Simulation summary

Q: What does r2SCAN give for cobalt incorporated on aluminum sites at the Σ9 symmetric tilt GB (plane (221), rotation axis [1-10]) in CsCl-type RuAl (1.25 solute atoms per nm²) (remark: the functionals differ on the solute's moment)?
A: The μ(Co solute) is 1.88 μ_B.